First-principles data

compound & space group & functional & resistivity times mean free path along worst axis [×10⁻¹⁶ Ω m²] \\
\hline
LaCeMg2Hg4 & R-3m & r2SCAN meta-GGA & 15.9 \\